Computed values

Calculations on a Lu atom occupying an Y lattice site in ThSi2-type yttrium disilicide (1-in-10 replacement) with r2SCAN yield a substitution energy of 0.4 eV.